DFT results

| formula | space group | method | result |
|---|---|---|---|
| SbCl2F5 | P-1 | r²SCAN+rVV10 | mean Sb Bader volume 8.5 Å3; mean Cl Bader volume 29.8 Å3; mean F Bader volume 16.2 Å3 |
| monoclinic Be₂Cl₆GaNa | C2/c | DFT (r2SCAN) | mean Na Bader volume 9.0 Å3; mean Be Bader volume 1.9 Å3; mean Ga Bader volume 24.2 Å3; mean Cl Bader volume 31.6 Å3 |
| tetragonal CoIn₃Pd₁₂ | P4/mmm | DFT (r2SCAN) | mean Co Bader volume 11.2 Å3; mean Pd Bader volume 16.2 Å3; mean In Bader volume 14.5 Å3 |
| orthorhombic Ca₃PtZn₂ | Pnma | DFT (r2SCAN) | mean Ca Bader volume 16.6 Å3; mean Pt Bader volume 34.5 Å3; mean Zn Bader volume 35.4 Å3 |
| orthorhombic Al₃Au₄Y₂ | Cmce | DFT (r2SCAN) | mean Y Bader volume 15.4 Å3; mean Au Bader volume 28.9 Å3; mean Al Bader volume 8.7 Å3 |
| Sc3SeI4Br3 | P3m1 | r²SCAN+rVV10 | mean Sc Bader volume 10.9 Å3; mean Se Bader volume 36.7 Å3; mean I Bader volume 44.4 Å3; mean Br Bader volume 38.0 Å3 |
| hexagonal LaSi₃V | P6₃/mmc | DFT (r2SCAN) | mean La Bader volume 20.0 Å3; mean V Bader volume 11.7 Å3; mean Si Bader volume 19.9 Å3 |
| tetragonal BaO₁₂P₄Rb₂ | I4̄ | DFT (r2SCAN) | mean Rb Bader volume 26.4 Å3; mean Ba Bader volume 23.4 Å3; mean P Bader volume 3.0 Å3; mean O Bader volume 17.3 Å3 |
| NaBi(IO3)4 | Cc | r²SCAN+rVV10 | mean Na Bader volume 8.7 Å3; mean Bi Bader volume 16.6 Å3; mean I Bader volume 16.5 Å3; mean O Bader volume 15.3 Å3 |
| MgPtIn4 | I4/mcm | DFT (r2SCAN) | mean Mg Bader volume 6.6 Å3; mean Pt Bader volume 27.1 Å3; mean In Bader volume 24.7 Å3 |
| orthorhombic AcO₂PPu | Cmcm | DFT (r2SCAN) | mean Ac Bader volume 22.3 Å3; mean Pu Bader volume 18.1 Å3; mean P Bader volume 28.3 Å3; mean O Bader volume 14.1 Å3 |
| orthorhombic CuInLa₂Se₅ | Pnma | DFT (r2SCAN) | mean La Bader volume 21.5 Å3; mean Cu Bader volume 13.8 Å3; mean In Bader volume 17.1 Å3; mean Se Bader volume 29.4 Å3 |
| orthorhombic Al₃IS₃ | Pnma | r²SCAN+rVV10 | mean Al Bader volume 6.9 Å3; mean S Bader volume 33.8 Å3; mean I Bader volume 48.3 Å3 |
| orthorhombic Rh₅Sn₄Sr₂ | Fmmm | DFT (r2SCAN) | mean Sr Bader volume 19.8 Å3; mean Rh Bader volume 23.2 Å3; mean Sn Bader volume 21.7 Å3 |
| cubic Cu₃MoS₄ | P4̄3m | DFT (r2SCAN) | mean Cu Bader volume 13.7 Å3; mean Mo Bader volume 13.6 Å3; mean S Bader volume 26.8 Å3 |
| tetragonal Ac₂AlCuO₆ | P4/mmm | DFT (r2SCAN) | mean Cu Bader volume 7.1 Å3; mean Al Bader volume 3.2 Å3; mean Ac Bader volume 19.1 Å3; mean O Bader volume 11.6 Å3 |
| monoclinic La₂MgO₁₂Sr₂Ti₃ | P2₁/c | DFT (r2SCAN) | mean Sr Bader volume 15.4 Å3; mean La Bader volume 17.6 Å3; mean Mg Bader volume 4.3 Å3; mean Ti Bader volume 6.7 Å3; mean O Bader volume 12.6 Å3 |
| monoclinic Al₇Co₂Mg₃ | C2/c | DFT (r2SCAN) | mean Mg Bader volume 6.6 Å3; mean Co Bader volume 33.3 Å3; mean Al Bader volume 16.4 Å3 |
| tetragonal BiGaNi₅ | P4/mmm | DFT (r2SCAN) | mean Ni Bader volume 12.1 Å3; mean Ga Bader volume 10.9 Å3; mean Bi Bader volume 22.8 Å3 |
| rhombohedral AlCu₂PtSc₄ | R3̄m | DFT (r2SCAN) | mean Sc Bader volume 11.4 Å3; mean Pt Bader volume 30.6 Å3; mean Cu Bader volume 21.4 Å3; mean Al Bader volume 23.5 Å3 |
| Ag2HgGeTe2Se2 | C2 | r²SCAN+rVV10 | mean Ag Bader volume 23.7 Å3; mean Hg Bader volume 28.3 Å3; mean Ge Bader volume 18.5 Å3; mean Te Bader volume 36.3 Å3; mean Se Bader volume 29.9 Å3 |
| tetragonal CoCuIn₂Ir₂Ti₂ | P4̄m2 | DFT (r2SCAN) | mean Ti Bader volume 9.8 Å3; mean Co Bader volume 13.7 Å3; mean Ir Bader volume 22.6 Å3; mean Cu Bader volume 13.6 Å3; mean In Bader volume 15.2 Å3 |
| monoclinic B₂O₆Ra₂Yb | C2/m | DFT (r2SCAN) | mean Ra Bader volume 26.4 Å3; mean Yb Bader volume 14.2 Å3; mean B Bader volume 1.6 Å3; mean O Bader volume 15.2 Å3 |
| tetragonal CrNi₉Si₂ | P4/mmm | DFT (r2SCAN) | mean Cr Bader volume 9.5 Å3; mean Ni Bader volume 10.6 Å3; mean Si Bader volume 10.8 Å3 |